Computed values

1. Ga₄NAs₃ [#8], pressure: 10 GPa: PBEsol electronic DOS in a window of about ±0.2 eV centered on the Fermi energy 0.055 states/eV per atom
2. Hf₂Ti₂C₃O [#166], pressure: 15 GPa: PET-OMAD-S (machine-learned potential) stiffness matrix element C44 197.4 GPa, polycrystalline Poisson's ratio ν (Hill average) 0.245, longitudinal sound speed in the polycrystalline material 7.128 km/s, transverse elastic wave velocity in the polycrystal 4.145 km/s, θ_D from elastic constants 627.7 K
3. Lu₃PtAu₂ [#123]: LDA E_f -1.0 eV per atom
4. NiAgRh₃ [#8]: MACE-MPA-0 (machine-learned potential) polycrystalline shear modulus in the Voigt-Reuss-Hill approximation 74.77 GPa, VRH-averaged elastic modulus E 197.8 GPa, polycrystalline Poisson's ratio ν (Hill average) 0.323, longitudinal sound speed in the polycrystalline material 5.085 km/s, transverse elastic wave velocity in the polycrystal 2.601 km/s, θ_D from elastic constants 357.6 K
5. cadmium(II) bromide, 2D slab: r2SCAN m_e* 0.39 m_e
6. UN₂O₄Br₄ [#2]: r2SCAN+D3(BJ) longest N bond length in the first coordination shell 1.102 Å
7. AgSnCl₃ [#1]: WC m_e* 1.04 m_e
8. W₂TiMoTe₈ [#156], +0.8% strain applied along the [1-100] axis: LDA electronic DOS in a window of about ±0.4 eV centered on the Fermi energy 0.286 states/eV per atom
9. VPt₂SSe₅ [#156]: rVV10 bulk modulus B 53 GPa
10. Au6Si2O7 [C2/m], on the lattice of Ag6Si2O7: r2SCAN average nearest-neighbor distance ⟨d_NN⟩ 1.841 Å, d_avg (Au site to first-shell neighbours) 2.340 Å
11. LaFe₂CoC [#123]: rVV10 (remark: doubtful: it includes the strain energy of another functional's geometry) E_f 0.2 eV per atom
12. Ti₃C [#62]: r2SCAN+rVV10 mean atomic volume 13 A^3/atom
13. Bi₅GeS₄ [#87]: revTPSS electronic DOS in a window of about ±0.2 eV centered on the Fermi energy 0.535 states/eV per atom
14. Sr₂ScNbO₆ [#87]: SevenNet-l3i5 (machine-learned potential) mean atomic volume 14 A^3/atom
15. CuO2 [R-3m]: LDA calculated bandgap energy 0.0 eV
16. strontium metaborate [#66]: SCAN calculated bandgap energy 5.5 eV